Crystal; Space group; System; Method; Result
MgInGaSe4; I-4; 300 K; r²SCAN+rVV10; "lattice thermal conductivity κL of an individual 100 nm crystallite along the a axis 2.3 W/(m K); single-grain lattice thermal conductivity κl (b axis, 100 nm grain) 2.3 W/(m K); grain-interior phonon thermal conductivity parallel to c at 100 nm grain size 3.5 W/(m K)"
Au3NbTe2Se2; Cmm2; -; r2SCAN; "refractive index na (E ∥ a) 3.057; refractive index nb (E ∥ b) 3.037; refractive index for light polarized along the c axis 2.968"